{"compound": "Cs2AcLaSeS3", "space_group": "Pm", "method": "PET-MAD-S 1.6 (machine-learned potential)", "bulk modulus B [GPa]": 38}
{"compound": "lithium hexafluoroplumbate", "space_group": "P-31m", "method": "vdW-DF2", "bulk modulus B [GPa]": 58}
{"compound": "LuInSe2", "space_group": "R-3m", "method": "DFT (PBEsol)", "bulk modulus B [GPa]": 44}
{"compound": "NiRhAl2", "space_group": "P3m1", "method": "SevenNet-l3i5 (machine-learned potential)", "bulk modulus B [GPa]": 118}
{"compound": "Ti6GaO", "space_group": "R-3", "method": "DFT (PBEsol)", "bulk modulus B [GPa]": 140}
{"compound": "Y4C2SbAs", "space_group": "P-6m2", "method": "DFT (PBEsol)", "bulk modulus B [GPa]": 95}
{"compound": "CaHfSb2", "space_group": "R3m", "method": "MACE-MPA-0 (machine-learned potential)", "bulk modulus B [GPa]": 52}
{"compound": "InB4Sb5", "space_group": "Imm2", "method": "SevenNet-0 (machine-learned potential)", "bulk modulus B [GPa]": 87}
{"compound": "ordered Mg0.5Zn0.5GeP2", "space_group": "I-4", "method": "DFT (PBEsol)", "bulk modulus B [GPa]": 75}
{"compound": "Y3NiAl5", "space_group": "P-62m", "method": "HSE06 hybrid DFT", "bulk modulus B [GPa]": 86}
{"compound": "K4GaI5", "space_group": "I4", "method": "DFT (PBEsol)", "bulk modulus B [GPa]": 13}
{"compound": "Ba2LuO3F", "space_group": "P4/nmm", "method": "HSE06 hybrid DFT", "bulk modulus B [GPa]": 86}
{"compound": "TaPt2S2Se4", "space_group": "P3m1", "method": "rVV10", "bulk modulus B [GPa]": 45}
{"compound": "Y5RuAl4", "space_group": "P4/mmm", "method": "DFT (PBEsol)", "bulk modulus B [GPa]": 77}
{"compound": "InGa3Al3N7", "space_group": "R3m", "method": "PET-OMAD-S (machine-learned potential)", "bulk modulus B [GPa]": 176}
{"compound": "ordered La2YSn0.5Si0.5C", "space_group": "I4/mmm", "method": "DFT (PBEsol)", "bulk modulus B [GPa]": 73}
{"compound": "Ag2NaInI4", "space_group": "P2/m", "method": "DFT (PBEsol)", "bulk modulus B [GPa]": 28}
{"compound": "TaCo2As2", "space_group": "P-3m1", "method": "PET-OMat-S (machine-learned potential)", "bulk modulus B [GPa]": 161}
{"compound": "LaY2Cu3O6", "space_group": "C2/m", "method": "DFT (PBEsol)", "bulk modulus B [GPa]": 121}
{"compound": "MoRu3Al2", "space_group": "P4/mmm", "method": "DFT (PBEsol)", "bulk modulus B [GPa]": 243}
{"compound": "CoPtCu10", "space_group": "C2/m", "method": "PET-OMat-S (machine-learned potential)", "bulk modulus B [GPa]": 151}
{"compound": "RuPdAl2", "space_group": "P4/mmm", "method": "DFT (PBEsol)", "bulk modulus B [GPa]": 200}
{"compound": "RuPtCuAl", "space_group": "F-43m", "method": "DFT (PBEsol)", "bulk modulus B [GPa]": 225}
{"compound": "ordered Mg0.375Zn0.625S0.625Te0.375", "space_group": "P3m1", "method": "DFT (PBEsol)", "bulk modulus B [GPa]": 56}
{"compound": "Ag2HgGeTe4", "space_group": "I-42m", "method": "DFT (PBEsol)", "bulk modulus B [GPa]": 47}
{"compound": "Mg2Zn2STeSe2", "space_group": "Pmm2", "method": "DFT (PBEsol)", "bulk modulus B [GPa]": 53}
{"compound": "WPt2Ni", "space_group": "Pmmm", "method": "PET-OMat-S (machine-learned potential)", "bulk modulus B [GPa]": 250}
{"compound": "Ta2Rh", "space_group": "I4/mcm", "method": "PET-OMat-S (machine-learned potential)", "bulk modulus B [GPa]": 217}
{"compound": "AuCu4", "space_group": "I4/m", "method": "DFT (PBEsol)", "bulk modulus B [GPa]": 170}
{"compound": "CdAl4P4S", "space_group": "R3m", "method": "DFT (PBEsol)", "bulk modulus B [GPa]": 82}
{"compound": "elpasolite Cs2KAlF6", "method": "DFT (PBEsol)", "bulk modulus B [GPa]": 41}
{"compound": "SrBaNI", "space_group": "P63mc", "method": "PET-OMAD-S (machine-learned potential)", "bulk modulus B [GPa]": 39}